Computed values

Mg₂MnCl₆, 2D slab / DFT-HSE06 / calculated widest DOS gap near the Fermi level EF: 5.020 eV / calculated E_gap (HOMO-LUMO): 5.020 eV / largest local magnetic moment (spin contribution): 4.615 μ_B
pyrite-type tin dioxide (space group Pa3̄, #205), Si atom occupying an O lattice site (Si_O), 6.25% Si substitution / DFT-HSE06 / calculated widest DOS gap near the Fermi level EF: 1.352 eV / calculated E_gap (HOMO-LUMO): 1.163 eV [expt.: undoped SnO2 (tetragonal): band gap = 3.6 eV (bulk value)]
shcherbinaite (vanadium pentoxide), As atom occupying a vanadium lattice site (As_V), 6.25% As substitution / DFT-HSE06 (remark: doubtful: it relaxed to a cell whose proportions differ from the given one's by over 8%) / calculated widest DOS gap near the Fermi level EF: 3.060 eV / calculated E_gap (HOMO-LUMO): 3.060 eV [expt.: undoped V2O5 (orthorhombic, Pmmn): optical gap = 2.2 eV (single crystal, optical absorption edge)]
CdZn₃S₂Te₂ (space group P4̄m2, #115), Se atom occupying a Te lattice site (Se_Te), sublattice concentration 1/8 / DFT-HSE06 / calculated widest DOS gap near the Fermi level EF: 1.724 eV / calculated E_gap (HOMO-LUMO): 1.724 eV
Ba₃MoO₆ (space group R3̄, #148), F atom occupying an O lattice site (F_O) (site 1 of 2), sublattice concentration 1/24 / DFT-HSE06 / calculated widest DOS gap near the Fermi level EF: 2.452 eV / calculated E_gap (HOMO-LUMO): 1.365 eV / total spin moment per cell: 1 μ_B / largest local magnetic moment (spin contribution): 0.513 μ_B
K₂S₂O₅ (space group P2₁/m, #11), neutral O vacancy (V_O) (site 1 of 3), supercell size: 36 atoms / DFT-HSE06 / calculated widest DOS gap near the Fermi level EF: 3.660 eV / calculated E_gap (HOMO-LUMO): 3.660 eV
Na2PdH4 (space group I4/mmm), neutral Pd vacancy, 28-atom cell / GW (G0W0 from r2SCAN) / calculated widest DOS gap near the Fermi level EF: 3.819 eV / calculated E_gap (HOMO-LUMO): 3.819 eV
rubidium difluoroiodate (space group Pca2₁, #29), neutral O vacancy (V_O) (2-fold site), supercell size: 24 atoms / DFT-HSE06 / calculated widest DOS gap near the Fermi level EF: 4.178 eV / calculated E_gap (HOMO-LUMO): 4.178 eV
MgZn₆Se₅Te₂ (space group R3m, #160), Au atom occupying a Zn lattice site (Au_Zn) (site 2 of 6), sublattice concentration 1/18 / DFT-HSE06 (remark: doubtful: a missing or small moment may come from starting with too little spin, or none) / calculated widest DOS gap near the Fermi level EF: 0.669 eV / calculated E_gap (HOMO-LUMO): 0.000 eV / total spin moment per cell: 0.000 μ_B / largest local magnetic moment (spin contribution): 0.000 μ_B
Cd₆HgSeTe₆ (space group R3m, #160) / DFT-HSE06 / calculated widest DOS gap near the Fermi level EF: 0.879 eV / calculated E_gap (HOMO-LUMO): 0.879 eV
CaMg6VO8 (space group P4/mmm), neutral Mg vacancy (site 3 of 3), 32-atom cell / PBE0-1/3 / calculated widest DOS gap near the Fermi level EF: 5.027 eV / calculated E_gap (HOMO-LUMO): 5.027 eV / total spin moment per cell: 4 μ_B / largest local magnetic moment (spin contribution): 1.635 μ_B
YScGe₂O₇ (space group C2, #5), neutral O vacancy (V_O) (site 4 of 4), supercell size: 33 atoms / DFT-PBEsol / calculated widest DOS gap near the Fermi level EF: 3.121 eV / calculated E_gap (HOMO-LUMO): 3.121 eV